First-principles data

With hybrid DFT (HSE06), we obtain for cerium thorium oxide (CeTh₃O₈) (R3̄m) a calculated least direct gap of 3.65 eV and a calculated band gap with spin-orbit coupling of 3.44 eV.